Computed values

compound & space group & method & largest longitudinal e [C/m²] & largest longitudinal d [pC/N] & largest shear d [pC/N] & size of hydrostatic d [pC/N] & largest longitudinal g [mV m/N] & largest thickness coupling k2 [%] \\
\hline
GeSi7 & P-43m & DFT (r2SCAN) & 0.01 & 0.1 & 0.1 & 0.0 & 0.6 & 0.0 \\